Q: What does r2SCAN+rVV10 give for the reaction O2 → O* + O* (dissociative adsorption) on adsorbate-free Ir(111) (1.02 nm² supercell)?
A: The Bader charge on the reacting Ir atom in the transition state is 0.19 e.